Simulation summary

According to BEEF-vdW, a neutral C vacancy (VC) (site 3 of 3) in Ti₃C₂O (C2/m) (36-atom cell) has a density of states within about 0.4 eV of the Fermi level of 0.402 states/eV per atom.

At the HSE level, a neutral Pd vacancy (VPd) (next to 5 Ga, 2 Ge and 6 Pd) in Pd₄Ga₃Ge (R3) (32-atom cell) shows a density of states within about 0.4 eV of the Fermi level of 0.183 states/eV per atom.